{"compound": "Zr₃Ir₂CuZnGa₂", "space_group": "Amm2, #38", "method": "r2SCAN", "R(450 nm) [%]": 52, "R(550 nm) [%]": 52, "R(633 nm) [%]": 56, "R(650 nm) [%]": 57}
{"compound": "Y₂NiAg", "space_group": "P4/mmm, #123", "method": "r2SCAN", "R(450 nm) [%]": 39, "R(550 nm) [%]": 44, "R(633 nm) [%]": 45, "R(650 nm) [%]": 46}